First-principles data

At the derived from the study of a defect (r²SCAN, against HSE06's band edges), and from the study of self-trapping (r²SCAN, with the carrier's self-interaction removed) level, beta-MgMoO4 (C2/m) shows a hole-to-proton replacement energy of -1.41 eV.
At the derived from the study of a defect (r²SCAN, against HSE06's band edges), and from the study of self-trapping (r²SCAN, with the carrier's self-interaction removed) level, Sr<sub>3</sub>B<sub>2</sub>O<sub>6</sub> (R-3c) shows a hole-to-proton replacement energy of -0.54 eV.
At the derived from the study of a defect (r²SCAN, against HSE06's band edges), and from the study of self-trapping (r²SCAN, with the carrier's self-interaction removed) level, double perovskite Ba2YSbO6 (Fm-3m) shows a hole-to-proton replacement energy of -0.98 eV.
At the derived from the study of a defect (r²SCAN+rVV10, against HSE06's band edges), and from the study of self-trapping (r²SCAN+rVV10, with the carrier's self-interaction removed) level, the H interstitial in Ti<sub>3</sub>Pb<sub>2</sub>O<sub>8</sub> (C2/m) shows a hole-to-proton replacement energy of -0.80 eV.
At the derived from the study of a defect (r²SCAN, against HSE06's band edges), and from the study of self-trapping (r²SCAN, with the carrier's self-interaction removed) level, Ba2ZnO3 (C2/c) shows a hole-to-proton replacement energy of -0.98 eV.
At the derived from the study of a defect (r²SCAN, against HSE06's band edges), and from the study of self-trapping (r²SCAN, with the carrier's self-interaction removed) level, the H interstitial in Zn<sub>2</sub>K<sub>2</sub>O<sub>3</sub> (P2<sub>1</sub>/c) shows a hole-to-proton replacement energy of -0.97 eV.
At the derived from the study of a defect (r²SCAN, against HSE06's band edges), and from the study of self-trapping (r²SCAN, with the carrier's self-interaction removed) level, gamma-Y<sub>2</sub>Si<sub>2</sub>O<sub>7</sub> shows a hole-to-proton replacement energy of -1.28 eV.
At the derived from the study of a defect (r²SCAN, against HSE06's band edges), and from the study of self-trapping (r²SCAN, with the carrier's self-interaction removed) level, MgO (Fm-3m) shows a hole-to-proton replacement energy of -0.28 eV.
According to derived from the study of a defect (r²SCAN, against HSE06's band edges), and from the study of self-trapping (r²SCAN, with the carrier's self-interaction removed), SiP2O7 (P63/m) has a hole-to-proton replacement energy of -1.13 eV.
According to derived from the study of a defect (r²SCAN, against HSE06's band edges), and from the study of self-trapping (r²SCAN, with the carrier's self-interaction removed), TiPb<sub>3</sub>O<sub>5</sub> (P2<sub>1</sub>) has a hole-to-proton replacement energy of -0.92 eV.